First-principles data

| formula | method | remark | log10 of the reaction probability per collision (100 °C, high-pressure limit) | log10 of the reaction probability per collision (200 °C, high-pressure limit) | log10 of the reaction probability per collision (300 °C, high-pressure limit) | log10 of the reaction probability per collision (400 °C, high-pressure limit) |
|---|---|---|---|---|---|---|
| homogeneous gas-phase protolytic reaction between Ti(OH)Cl3 and H2O producing Ti(OH)2Cl2 and HCl | transition-state theory with Eckart tunneling on ωB97M-V//ωB97X-D3(BJ) | this method missed its lab check on rates | -10.0 | -9.0 | -8.2 | -7.7 |
| the gas-phase protolysis SiCl2(CH3)2 + HCl → SiCl3CH3 + CH4 | transition-state theory with Eckart tunneling on ωB97M-V//ωB97X-D3(BJ) | this method missed its lab check on rates | -30.3 | -24.8 | -21.2 | -18.6 |